Task: estimate the HSE06 on r2SCAN geometries result for interstitial Na at the threading edge (a-type) dislocation in GaN (space group P63mc) (Burgers vector 1/3⟨11-20⟩, line along [0001], glide plane (1-100), core structure: 8 ring, one defect per 10.4 Å of line) (remark: the same calculation in r2SCAN missed its lab check in Si; the clean core has a lower form, which was corrected for; the core shifts or is rebuilt, so it depends on the defects' spacing).
Answer: defect–dislocation interaction energy at defect charge q = +1, with attraction counted as positive 3.87 eV